Compound	Space group	Case	Theory	Result
copper(II) tetracyanidoborate	C2/m	-	SevenNet-0+D3(BJ) (machine-learned potential)	atomic volume 14.6 Å³/atom
Al5PAs2Sb2	R3m	neutral Al vacancy (site 1 of 5), 40-atom cell	HSE06	calculated largest energy gap near the Fermi level 0.842 eV; calculated electronic gap between occupied and empty levels 0.000 eV
antiperovskite Co$_3$ZnC	-	-	PBEsol+DMFT	long-time d-shell moment in the paramagnet (maximum over sites) 0.376 μB; maximum equal-time d-shell moment 1.440 μB
(100)-oriented orthorhombic calcium metaplumbate surface	-	5.9 Å thick film	LDA	electron affinity χ 4.80 eV